Calculated properties

With WC, we obtain for tetragonal BaAg3Ge (I4mm) a formation energy per atom of -0.3 eV per atom.
With PET-OMat-S (machine-learned potential), we obtain for cubic Mn2FeIn (F-43m) (remark: not the ground state) a formation energy per atom of 0.3 eV per atom.
Calculations on ecandrewsite (zinc metatitanate) with HISS yield a computed smallest direct gap of 5.699 eV. In the lab, ZnTiO3 (R-3) shows a band gap of 3.06 eV.
With HSE06, we obtain for tetragonal MgAg2SnSe4 (P-42m) (+3% uniaxial deformation along [001]) a volume per atom of 28 Å³/atom.
Calculations on tetragonal ordered AlSb0.5As0.5 (P4/mmm) (-1.2% uniaxial deformation along [110]) with TM (remark: doubtful) yield a Fermi velocity averaged over the Fermi surface of 6.171 10⁵ m/s.
With r2SCAN+SOC, we obtain for cubic TiIr7 (Fm-3m) (biaxially strained by +2% in the (001) plane) a volume per atom of 15 Å³/atom.
With N12-SX, we obtain for Cu3Cd (Pm-3m) (on the lattice of Au3Cd) a computed energy gap of 0.0 eV.
Calculations on rhombohedral strontium hexafluorotitanate (R-3m) with HSE06 yield a formation energy per atom of -3.8 eV per atom.
With r2SCAN+SOC, we obtain for tetragonal hafnium tetrachloride (I4_1/amd) a formation energy per atom of -2.0 eV per atom. As measured, HfCl4 (P2/c) has a formation enthalpy of -236.66 kcal/mol (298 K, chlorination calorimetry).
With r²SCAN, we obtain for tetragonal Zr2Al (I4/mcm) a density of states within about 0.2 eV of the Fermi energy of 1.044 states/eV per atom.
With r²SCAN, we obtain for rhombohedral Y2Rh3Si (R-3m) a ρ0λ along c of 8.244 10⁻¹⁶ Ω m².
With r²SCAN, we obtain for Hg3SSeTe (Cm) a softest optical mode frequency at q = 0 (negative if unstable) of 17.38 cm⁻¹.
With PET-OMat-S (machine-learned potential), we obtain for rhombohedral InSnSb2 (R-3m) a second-order elastic constant C44 of 33.61 GPa, a ν_VRH of 0.358, a longitudinal wave speed cL in a polycrystal of 3.316 km/s, a shear sound speed (polycrystalline) of 1.560 km/s and an elastic-constant Debye temperature TD of 170.1 K.
With r2SCAN+rVV10, we obtain for cubic MnRu2As (Fm-3m) a volume per atom of 13 Å³/atom.
Calculations on tetragonal Pb3HgTe4 (P4/mmm) with GFN1-xTB (tight binding) (remark: without LO-TO splitting) yield a highest phonon wavenumber at q = 0 (without LO–TO splitting) of 161 cm⁻¹.
Calculations on orthorhombic CdHg2ZnTe4 (Amm2) with HSE06 yield an average electron effective mass of 0.06 m₀.
Calculations on Ca2Al2Se5 (Ima2) with r2SCAN+D4 (remark: doubtful) yield a mean clamped-ion dielectric constant of 6.114 and a n_avg (long-wavelength limit, mean over directions) of 2.473.
Calculations on cubic ordered Sc0.75Al0.25N (Pm-3m) (biaxially strained by +1.5% in the (001) plane) with PBEsol yield an energy difference ΔE with respect to the unstrained lattice of 6.338 meV atom⁻¹ and a mean in-plane stress σ∥ (positive = tensile) of 6.439 GPa.
With TPSS, we obtain for monoclinic ordered PbS0.4Te0.6 (C2/m) a computed smallest direct gap of 0.712 eV.
With PBEsol, we obtain for monoclinic Li2CdSiSeSTe2 (Cm) a bulk modulus K of 34 GPa.
Calculations on tetragonal magnesium acetylide (P4_2/mnm) with rev-vdW-DF2 yield a softest optical mode frequency at q = 0 (negative if unstable) of -107.0 cm⁻¹.
With PBEsol, we obtain for orthorhombic MoAu (Cmme) (remark: without LO-TO splitting) a highest phonon wavenumber at q = 0 (without LO–TO splitting) of 228 cm⁻¹.
With r²SCAN, we obtain for LuScHf2Ge8 (Cm) an avg. distance from Sc to its 10 NNs of 2.932 Å and an avg. distance from Lu to its 10 NNs of 2.940 Å.
Calculations on tetragonal dihafnium silicide (I4/mcm) with HSE12s yield a computed energy gap of 0.0 eV.